Simulation summary

Formula & Symmetry & Functional & Remark & Formation energy [eV/atom] \\
\hline
AlGa3TeSe2S & Pm & MS2 & doubtful: it includes the strain energy of another functional's geometry & -0.6 \\